- an isolated pair of neutral H and Li atoms, lowest electronic state found, classical scattering by the repulsive part of the potential, by centre-of-mass energy: scalar-relativistic MP2 (remark: not checked against measurements; less sure, as one determinant describes the pair poorly) cross section for momentum transfer at an energy of 100 eV 0.216 Å², cross section for momentum transfer at an energy of 300 eV 0.0571 Å²
- gas-phase reaction RuF5 + SiH4 → RuHF4 + SiH3F: ωB97M-V//PBE0-D3(BJ) (remark: not checked against measurements; the reactants first form a complex; oxidative addition wasn't searched) enthalpy of activation, ΔH‡, at T = 298 K for a single step, with separated reactants as the zero of enthalpy -49.9 kJ/mol, one-step Gibbs activation energy at 298 K and 1 bar with respect to the free reactants -7 kJ/mol, one-step Gibbs activation energy at 500 K and 1 bar with respect to the free reactants 24 kJ/mol, one-step Gibbs activation energy at 700 K and 1 bar with respect to the free reactants 54 kJ/mol
- AlEt2Cl adsorbed on bare Cu(111), coverage 1.14 per nm², intact: r²SCAN+rVV10 shortest bond from adsorbate Al to surface Cu 2.60 angstrom, shortest bond from adsorbate Cl to surface Cu 2.40 angstrom, largest change in Al–Cl bond distance upon adsorption 0.170 angstrom, largest change in Al–C bond distance upon adsorption 0.047 angstrom, largest change in C–H bond distance upon adsorption 0.013 angstrom
- O vacancy with 2 added H atoms near the amorphous SiO$_{2}$/amorphous InGaZnO$_{4}$ interface, 1.6 Å into the amorphous SiO2 from interface 1: TASK (remark: one site in one model; one charge is only metastable; includes a wider rearrangement of the stack; its depth differs with its charge; the same calculation in HSE06 missed its lab check) (+2/+1) charge transition level above the VBM of amorphous InGaZnO$_{4}$ 5.62 eV, (+2/0) charge transition level above the VBM of amorphous InGaZnO$_{4}$ 2.52 eV
- N$_{2}$O on clean Si(100)-p(2×2) with buckled dimers, coverage 0.85 per nm², intact: r²SCAN+rVV10 (remark: at best metastable, as a reacted form is lower in r2SCAN+rVV10) net atoms-in-molecules (Bader) charge on the adsorbate -1.47 e, ΔE$_{vac}$ on adsorption 0.70 eV
- one Mn atom on free-standing monolayer InSe with one Se vacancy in the upper face: RPBE on r²SCAN+rVV10 geometries (remark: not checked against measurements; a trap on the path costs more to leave; from below, a trap on the path costs more to leave; leaving the opening costs more) E$_{a}$ for penetration of the sheet from above, from the landing site 0.71 eV, penetration barrier from below, relative to the landing site 0.13 eV
- vacuum-separated HfO$_{2}$ (100) slab containing 6 cation planes and constructed from the antipolar orthorhombic structure (space group Pbca), indexed on a 10.0 × 5.2 × 5.0 Å cell, with 2 × (O replaced by NH) on each face per 26 Å² cell: r²SCAN+rVV10 (remark: not checked against measurements) γ$_{surf}$ (mean of both faces, relative to the crystal and free NH3 and H2O at 0 K) 3.46 J m-2, E$_{form}$ referenced to monoclinic P21/c bulk and free molecular NH$_{3}$ and H$_{2}$O at 0 K 969.7 meV per cation, parent-crystal ΔE vs. bulk monoclinic (P21/c) 24.0 meV per cation, substitution energy relative to the clean slab, per O replaced by NH, with NH$_{3}$ as reactant and H$_{2}$O as by-product (negative if exothermic) 0.892 eV
- B-doped silica glass with B/Si = 4/15 (simulated as Si$_{30}$B$_{8}$O$_{72}$), one H2 molecule, at one cell's bottleneck, in a ring of 6 Si, 2 B and 8 O atoms, centred 2.05 Å from the nearest atom of the undisturbed glass, closest contact H to O 2.11 Å, at the transition state: r²SCAN+rVV10 (remark: the glass is a bond-switching model) largest harmonic wavenumber of the guest species with the host immobilized 4470 cm⁻¹, 2nd highest harmonic frequency of the guest (host atoms fixed) 770 cm⁻¹, 3rd largest harmonic wavenumber of the guest species with the host immobilized 400 cm⁻¹, ω$_{harm}$ of the guest (4th highest mode, fixed host) 330 cm⁻¹, ω$_{harm}$ of the guest (5th highest mode, fixed host) 190 cm⁻¹
- MnP-type nickel monosilicide: r2SCAN (remark: not checked against measurements) Sharvin conductance per unit area through the (001) plane 0.509 ×10¹⁵ S/m², Sharvin conductance per unit area through the (100) plane 0.641 ×10¹⁵ S/m², Sharvin conductance per unit area through the (010) plane 0.564 ×10¹⁵ S/m², Sharvin conductance per unit area through the (110) plane 0.605 ×10¹⁵ S/m², Sharvin conductance per unit area through the (101) plane 0.624 ×10¹⁵ S/m², Sharvin conductance per unit area through the (011) plane 0.563 ×10¹⁵ S/m²
- junction of face-centered cubic copper (111) with NiSi(010) in the MnP structure, listed from the bottom up, matched at 16:3 surface cells, strained by up to 2.4%, each crystal's close-packed rows turned from the last one's by 9°: r²SCAN + Landauer transport (remark: this method missed its lab check on sharp joins of pure metals; an idealized interface) AR 0.787 fΩ m², mean probability of electron backscattering into the lower Cu for incidence from that side 57.0 %, mean backscattering probability for electrons from the upper NiSi 18.5 %, Landauer conductance per unit cross-sectional area 0.4797 ×10¹⁵ S/m²
- individual Rh adatom on the bare Ta-terminated (0001) face of θ-phase TaN, unreacted with the surface: PBEsol (remark: the same calculation in r2SCAN+rVV10 missed its lab check) energy required to remove the adatom from the surface to vacuum as a free atom 7.53 eV
- shorted metal-ferroelectric-metal structure of Pca2_1 Hf$_{0.5}$Zr$_{0.5}$O$_{2}$(001) with Ta(110) as top and bottom electrodes, 8 cation planes thick, ordered alloy, bcc Ta strained to fit the film, abrupt single-domain model, polarization counted from cubic fluorite: RPBE on r²SCAN+rVV10 geometries (remark: the same calculation in HSE06 missed its lab check) φ$_{Bn}$ at the interface where P points from the electrode into the film 1.06 eV, n-type SBH (polarization into the interface) 1.41 eV, hole barrier Φ$_{h}$ at the interface with negative bound polarization charge 3.11 eV, Schottky barrier for holes Φ$_{Bp}$ (P toward the contact) 2.76 eV
- beta-silicon nitride, substitutional boron impurity at the silicon site paired with a substitutional phosphorus impurity at the silicon site, charge +1, spin 1/2, about C1 symmetry, nucleus: N with 1 B at 1.71 Å and 2 Si at 1.82 Å, with the most spin: r²SCAN on HSE06 geometries ¹⁴N nuclear quadrupole coupling constant 2.61 MHz, site spin magnetisation (Voronoi-cell integration) 0.663 electrons
- (10$\bar{1}$0) surface of wurtzite ZnO with 0.7 HCl per nm² adsorbed on the bare surface, 1.34 nm² cell: rev-vdW-DF2//r²SCAN+rVV10 E$_{vac}$(modified) − E$_{vac}$(unmodified), each relative to the potential deep in the slab 0.09 eV
- α-cristobalite SiO$_{2}$(101) surface with 4.9 single silanol groups per nm², Cl atom (in Cl4H2NSi2; bonded to Si; Cl-Si 2.03 Å; one of 3 alike) of the adsorbed product of the step O-Si(SiCl3)Cl2* + NH3 → O-Si(SiCl3)Cl(NH2)* + HCl (earlier: Si2Cl6 binds at O-H and loses Cl as HCl; SiCl3 = trichlorosilyl), coverage 0.61 per nm²: PBEsol ΔSCF on r²SCAN+rVV10 geometries (remark: not checked against measurements; the product may have lower forms) chemical shift ΔE$_{b}$ of the chlorine 2p3/2 binding energy relative to chlorine bonded to silicon in Si$_{2}$Cl$_{6}$ vapour -0.35 eV
- isolated K⁰–Os⁰ atom pair, lowest electronic state found, relative to the separate atoms: scalar-relativistic LDA (remark: not checked against measurements; lacks spin-orbit coupling, which matters here) V(r = 1.6 Å) 6.924 eV, V(r = 1.8 Å) 1.664 eV, V(r = 2 Å) -0.188 eV, V(r = 2.2 Å) -1.199 eV, V(r = 2.4 Å) -1.700 eV
- aqueous-phase Si–N bond cleavage by H2O in the silicon nitride model cluster Si(NHSiH$_{3}$)(OH)$_{2}$-NHSiH$_{3}$, 3 further explicit waters, in pure water, associative path: ωB97M-V/SMD//B3LYP-D4 (remark: this method missed its lab check) Gibbs free energy of association of the separated reactants into the reactant complex at 25 °C 12.9 kJ/mol, Gibbs free energy of the first transition state (Si-O bond formation and 2 H transfers) relative to the separated reactants at 25 °C 93.8 kJ/mol, relative Gibbs energy of intermediate 1 (adduct, 25 °C, separated reactants = 0) 92.9 kJ/mol, Gibbs free energy of the second transition state (H transfer) relative to the separated reactants at 25 °C 93.7 kJ/mol, Gibbs free energy change from the separated reactants to the second intermediate, an adduct, at 25 °C 24.5 kJ/mol, Gibbs free energy of the product complex relative to the separated reactants at 25 °C -12.8 kJ/mol
- wurtzite AlN (10$\bar{1}$0) slab model (space group P63mc, 6 cation layers, no substrate), 2×1 cell, with 4 H2O taken up on each face per 31 Å² cell: r²SCAN+rVV10 (remark: not checked against measurements; sensitive to the arrangement of H; the k-mesh can miss a band edge) electron affinity from the bulk CBM, averaged over both surfaces 2.12 eV
- CdTe (cadmium telluride) (F$\bar{4}$3m, cubic), Be_Cd at the (111) CTB, a rotation twin, charge 0: r2SCAN (remark: not checked against measurements) ΔE$_{seg}$ (site adjacent to the fault plane, nearest position, negative = segregation favored) 0.020 eV, segregation energy at the lowest-energy site near the fault (negative = bound) -0.002 eV, Δγ per 1% of sites (dilute random solution estimate) 0.1 mJ/m²
- D022 Al3Nb (I4/mmm), (100) top surface, current along [010], single crystal with fully diffuse surfaces, D022 structure: r²SCAN + a Boltzmann size-effect model (remark: not checked against measurements; its bulk resistivity comes from a calculation that missed its lab check) resistivity of a 5 nm wide square wire at 295 K 175 uOhm cm, resistivity of a 10 nm wide square wire at 295 K 103 uOhm cm, resistivity of a 20 nm wide square wire at 295 K 65.5 uOhm cm
- gas-phase dissociative ionization e⁻ + AlMe(SiH3) → Al(SiH3)⁺ + CH3 + 2 e⁻: CCSD(T)//ωB97X-D3(BJ) (remark: not checked against measurements) thermodynamic threshold (T = 0 K) 9.47 eV
- C40 tantalum disilicide, averaged over orientations, single crystal with fully diffuse surfaces: r²SCAN + a Boltzmann size-effect model (remark: not checked against measurements; its bulk resistivity comes from a calculation that missed its lab check) resistivity at 295 K for a film thickness of 5 nm 53.2 uOhm cm, resistivity at 295 K for a film thickness of 10 nm 42.6 uOhm cm, resistivity at 295 K for a film thickness of 20 nm 37.0 uOhm cm, resistivity at 295 K for a film thickness of 50 nm 33.7 uOhm cm
- clean (100) surface of TiN, TiCl4 adsorbed, 1.16 nm² cell, gas at 10 Pa: transition-state theory on optB88-vdW//r²SCAN+rVV10 (remark: not checked against measurements) log10 θ$_{eq}$ of the intact molecule at 250 °C, neglecting reactions 0.0
- clean W(110) surface, reaction [CH2O]* + HfCp2Me2 → Me* + [CH2O]Hf(C5H5)2Me* (HfCp2Me2 = bis(cyclopentadienyl)dimethylhafnium) at a full inhibitor layer of trimethoxy(propyl)silane (bound by Si(nPr)(OMe)3 → SiC5H13O2* + CH2O* + ½ H2; 2.0 per nm²), 1.48 nm² cell: r²SCAN+rVV10 (remark: not checked against measurements; an unconfirmed saddle) transition-state energy relative to the separated reactants 0.69 eV, activation energy E$_{a}$ referenced to the adsorbed state 1.50 eV
- amorphous SiOₓ with x = 1.5 (modelled as Si44O66), reaction Si-O + H2O → Si-OH + H-O of one molecule with one Si-O bond, at one 1.63 Å bond picked as typical, with the attacked Si bonded to 4 O, and the leaving O to 2 Si at an angle of 156° to the bond, at the transition state: r²SCAN+rVV10 (remark: the glass is a bond-switching model) Bader charge on the attacked Si atom 3.26 e, QTAIM charge of the leaving O atom -1.54 e, partial charge (Bader) on the molecule's O -1.43 e, Bader charge of the transferred hydrogen 0.66 e
- gas-phase dissociative electron attachment e⁻ + SnH3(NHtBu) → SnH3⁻ + NHtBu: r²SCAN-D4//ωB97X-D3(BJ) (remark: not checked against measurements) thermodynamic threshold (T = 0 K) 0.77 eV
- aqueous cleavage of the Sb-O bond of Sb(OH)2-OSb(OH)2 (a cluster model of the native oxide of a III-V compound of Sb) by acid hydrolysis with H3O⁺, 3 further explicit waters, etchant at 1 mol/L, associative path: ωB97M-V/SMD//B3LYP-D4 (remark: this method missed its lab check; probably too high, as the hydronium must stay beside the bond) electronic energy ΔE of the third reaction intermediate (adduct) measured from the separated reactants -48.2 kJ/mol, ΔE$_{elec}$ of the product complex vs. separated reactants -42.3 kJ/mol
- Cu on Ti's site in amorphous Ru50Ti50, mean over sites: r2SCAN (remark: this method missed its lab check; a learned potential made the glass; only 1 site gave a value; sites were chosen for an easy hop of the host's atom) vacancy-mechanism activation energy referenced to Ti self-diffusion, ΔE$_{m}$ − E$_{b}$ with E$_{b}$ positive for attraction -0.13 eV
- substitutional Ti on the Hf site in freestanding 1T-HfS$_{2}$ monolayer: HSE06 (remark: such sites, shapes and spins missed their lab check) N_↑ − N_↓ (q = -1) 1 μB, nearest-neighbour Ti–S distance in charge state -1 2.49 angstrom, atomic charge of Ti by Bader partitioning, total charge -1 1.77 e, N_↑ − N_↓ (q = -2) 2 μB, nearest-neighbour Ti–S distance in charge state -2 2.58 angstrom, atomic charge of Ti by Bader partitioning, total charge -2 1.59 e
- 4H-silicon carbide, substitutional molybdenum impurity at the silicon site, 4H polytype, quasi-cubic (k) Si site, charge +2, no free-carrier scattering, averaged over directions: r²SCAN + T-matrix and Boltzmann transport (remark: this method missed its lab check on dopants that give free carriers; the defect's scattering is probably a little low; rough, as it's largely extrapolated to long waves) lattice thermal conductivity at 300 K for a defect concentration of 1 × 10²¹ cm⁻³ 62.2 W/(m·K)
- amorphous In-Ga-Zn oxide (In:Ga:Zn = 10:1:1), In atom (bonded to 5 O at 2.09 to 2.26 Å), defect-free, quenched sample 2: r²SCAN with semicore states (remark: such values missed their lab check, which had only other elements; a learned potential made the glass) ¹¹⁵In quadrupolar coupling constant C_Q 375 MHz
- electron-induced heterolytic cleavage PdI$_{2}$ → PdI⁺ + I⁻ in the gas phase: r²SCAN-D4//ωB97X-D3(BJ) (remark: not checked against measurements; a ground state's spin is unsure) thermodynamic threshold (T = 0 K) 7.47 eV